Computed values

Task: estimate the DD-RSH-CAM result for Cd at the Mg position in rutile MgF2 (P4_2/mnm) (remark: this charge state isn't settled).
Answer: shortest Cd–F separation, defect charge +1 1.98 angstrom, Δr(Cd) from the lattice site, q = +1 0.02 angstrom, shortest Cd–F separation, defect charge 0 2.15 angstrom, Δr(Cd) from the lattice site, q = 0 0.00 angstrom, shortest Cd–F separation, defect charge -1 2.29 angstrom and Δr(Cd) from the lattice site, q = -1 0.23 angstrom